Calculated properties

Q: What does PBEsol give for MgCr2O5 [Cmcm] (remark: doubtful: two programs disagree under PBEsol)?
A: The largest on-site spin moment is 1.562 μB.

Q: What does HSE06 give for TiWS2Te2 [P-6m2] (-1% uniaxial strain along [11-20])?
A: The largest on-site spin moment is 0.053 μB.